Simulation summary

MgCd4O5 (I4/m); MACE-MPA-0 (machine-learned potential); polycrystalline shear modulus in the Voigt-Reuss-Hill approximation: 48.89 GPa; VRH Young's modulus: 129.7 GPa; elastic stiffness constant C11: 182.3 GPa; elastic stiffness constant C12: 93.56 GPa; elastic stiffness constant C13: 95.58 GPa; elastic stiffness constant C33: 189.8 GPa
Pt5Cu (Amm2); MEAM (force field); polycrystalline shear modulus in the Voigt-Reuss-Hill approximation: 65.24 GPa; VRH Young's modulus: 180.2 GPa; E − E(Cmmm): 36.79 meV/atom; ν_VRH: 0.382; polycrystalline longitudinal sound velocity: 4.165 km/s; isotropic aggregate VS: 1.823 km/s
Rb₂SBr₄ (No. 139); AM05; polycrystalline shear modulus in the Voigt-Reuss-Hill approximation: 4.58 GPa; VRH Young's modulus: 11.49 GPa; elastic stiffness constant C11: 14.19 GPa; elastic stiffness constant C12: 3.82 GPa; elastic stiffness constant C13: 4.65 GPa
Ag2CoAu9 (C2/m); MACE-MPA-0 (machine-learned potential); polycrystalline shear modulus in the Voigt-Reuss-Hill approximation: 24.08 GPa; VRH Young's modulus: 67.85 GPa; ν_VRH: 0.409; polycrystalline longitudinal sound velocity: 3.112 km/s; isotropic aggregate VS: 1.221 km/s; elastic Debye temperature θD: 158.6 K
Ag₃Co₃W₂ (No. 38); PET-OMat-S (machine-learned potential); polycrystalline shear modulus in the Voigt-Reuss-Hill approximation: 21.97 GPa; VRH Young's modulus: 62.73 GPa; ν_VRH: 0.427; polycrystalline longitudinal sound velocity: 3.773 km/s; isotropic aggregate VS: 1.344 km/s; elastic Debye temperature θD: 185.1 K
KHSe (No. 11), using the RbHSe cell parameters; BEEF-vdW; polycrystalline shear modulus in the Voigt-Reuss-Hill approximation: 3.95 GPa; VRH Young's modulus: 9.77 GPa; ν_VRH: 0.237; polycrystalline longitudinal sound velocity: 2.355 km/s; isotropic aggregate VS: 1.382 km/s
Li₄Sr₃Si₂ (No. 12); PET-MAD-S 1.6 (machine-learned potential) (remark: doubtful: it relaxed to a cell whose proportions differ from the given one's by over 8%); polycrystalline shear modulus in the Voigt-Reuss-Hill approximation: 16.95 GPa; VRH Young's modulus: 41.98 GPa; ν_VRH: 0.238; polycrystalline longitudinal sound velocity: 4.485 km/s; isotropic aggregate VS: 2.630 km/s; elastic Debye temperature θD: 292.6 K
Bi₂Ba₃O₇ (No. 139); MACE-MPA-0 (machine-learned potential); polycrystalline shear modulus in the Voigt-Reuss-Hill approximation: 47.01 GPa; VRH Young's modulus: 121.0 GPa; elastic stiffness constant C11: 176.7 GPa; elastic stiffness constant C12: 40.18 GPa; elastic stiffness constant C13: 58.03 GPa; elastic stiffness constant C33: 188.8 GPa
Ga₂FeMgCa (No. 123); PET-OMat-S (machine-learned potential) (remark: not the ground state); polycrystalline shear modulus in the Voigt-Reuss-Hill approximation: 21.36 GPa; VRH Young's modulus: 57.37 GPa; elastic stiffness constant C11: 193.2 GPa; elastic stiffness constant C12: 5.55 GPa; elastic stiffness constant C13: 1.58 GPa; elastic stiffness constant C33: 149.1 GPa
double perovskite Ba2CdWO6 (Fm-3m); GGA-PBEsol; polycrystalline shear modulus in the Voigt-Reuss-Hill approximation: 57.11 GPa; VRH Young's modulus: 150.0 GPa; elastic stiffness constant C11: 223.1 GPa; elastic stiffness constant C12: 89.60 GPa; elastic stiffness constant C44: 51.46 GPa
PtIrSr₂Si₂ (No. 115); PET-OMat-S (machine-learned potential); polycrystalline shear modulus in the Voigt-Reuss-Hill approximation: 36.02 GPa; VRH Young's modulus: 90.54 GPa; elastic stiffness constant C11: 141.7 GPa; elastic stiffness constant C12: 45.29 GPa; elastic stiffness constant C13: 35.76 GPa; elastic stiffness constant C33: 73.50 GPa
AgNiCo₂ (No. 11); EAM (force field); polycrystalline shear modulus in the Voigt-Reuss-Hill approximation: 43.14 GPa; VRH Young's modulus: 117.6 GPa; ν_VRH: 0.363; polycrystalline longitudinal sound velocity: 4.681 km/s; isotropic aggregate VS: 2.170 km/s; elastic Debye temperature θD: 310.4 K
CeTeF (P63/mmc); SevenNet-l3i5 (machine-learned potential); polycrystalline shear modulus in the Voigt-Reuss-Hill approximation: 31.26 GPa; VRH Young's modulus: 77.95 GPa; elastic stiffness constant C11: 108.3 GPa; elastic stiffness constant C12: 49.30 GPa; elastic stiffness constant C13: 23.45 GPa; elastic stiffness constant C33: 71.59 GPa
HgZn₃S₃Se (No. 38); PET-OMat-S (machine-learned potential); polycrystalline shear modulus in the Voigt-Reuss-Hill approximation: 26.68 GPa; VRH Young's modulus: 69.71 GPa; ν_VRH: 0.306; polycrystalline longitudinal sound velocity: 4.266 km/s; isotropic aggregate VS: 2.255 km/s; elastic Debye temperature θD: 265.3 K
Al₂Co₈MoW (No. 156); SevenNet-l3i5 (machine-learned potential); polycrystalline shear modulus in the Voigt-Reuss-Hill approximation: 52.40 GPa; VRH Young's modulus: 144.7 GPa; elastic stiffness constant C11: 314.5 GPa; elastic stiffness constant C12: 146.6 GPa; elastic stiffness constant C13: 142.7 GPa; elastic stiffness constant C33: 326.8 GPa
Co₆PtNi (No. 129); SevenNet-0 (machine-learned potential); polycrystalline shear modulus in the Voigt-Reuss-Hill approximation: 60.24 GPa; VRH Young's modulus: 163.9 GPa; elastic stiffness constant C11: 253.3 GPa; elastic stiffness constant C12: 186.5 GPa; elastic stiffness constant C13: 164.4 GPa; elastic stiffness constant C33: 231.9 GPa
RbLiCdSe2 (I-4m2); SevenNet-0 (machine-learned potential); polycrystalline shear modulus in the Voigt-Reuss-Hill approximation: 7.98 GPa; VRH Young's modulus: 20.72 GPa; elastic stiffness constant C11: 40.29 GPa; elastic stiffness constant C12: 9.32 GPa; elastic stiffness constant C13: 8.13 GPa; elastic stiffness constant C33: 25.84 GPa
NiMnCo₂Fe₆ (No. 107), I4mm chemical order, 71% hetero-pairs; MEAM (force field); polycrystalline shear modulus in the Voigt-Reuss-Hill approximation: 72.04 GPa; VRH Young's modulus: 191.1 GPa; highest zone-center phonon frequency of the computed cell: 293.5 cm-1; ΔE relative to the P4mm ordered structure (0% unlike pairs): -6.654 meV/atom; ν_VRH: 0.326; polycrystalline longitudinal sound velocity: 5.897 km/s
C₄H₁₅B₁₁Br₆Sn (No. 2); rVV10; polycrystalline shear modulus in the Voigt-Reuss-Hill approximation: 5.87 GPa; VRH Young's modulus: 15.31 GPa; ν_VRH: 0.304
NaYbSe2 (P63/mmc); PET-OMat-S (machine-learned potential); polycrystalline shear modulus in the Voigt-Reuss-Hill approximation: 19.39 GPa; VRH Young's modulus: 50.24 GPa; elastic stiffness constant C11: 88.85 GPa; elastic stiffness constant C12: 25.91 GPa; elastic stiffness constant C13: 18.48 GPa; elastic stiffness constant C33: 69.48 GPa
C34H24S2 (C2/c); rVV10; polycrystalline shear modulus in the Voigt-Reuss-Hill approximation: 5.21 GPa; VRH Young's modulus: 14.01 GPa; ν_VRH: 0.344
Mg₆Te₅Se (No. 12); MACE-MPA-0 (machine-learned potential); polycrystalline shear modulus in the Voigt-Reuss-Hill approximation: 25.68 GPa; VRH Young's modulus: 64.40 GPa; ν_VRH: 0.254; polycrystalline longitudinal sound velocity: 4.096 km/s; isotropic aggregate VS: 2.353 km/s; elastic Debye temperature θD: 263.5 K
Mo₂CdCaO₈ (No. 82); SevenNet-l3i5 (machine-learned potential); polycrystalline shear modulus in the Voigt-Reuss-Hill approximation: 22.56 GPa; VRH Young's modulus: 61.88 GPa; elastic stiffness constant C11: 124.8 GPa; elastic stiffness constant C12: 59.05 GPa; elastic stiffness constant C13: 60.05 GPa; elastic stiffness constant C33: 113.8 GPa
Ta₄Li₃KO₁₂ (No. 204); SevenNet-l3i5 (machine-learned potential); polycrystalline shear modulus in the Voigt-Reuss-Hill approximation: 98.60 GPa; VRH Young's modulus: 233.6 GPa; elastic stiffness constant C11: 313.8 GPa; elastic stiffness constant C12: 28.17 GPa; elastic stiffness constant C44: 76.66 GPa; ν_VRH: 0.184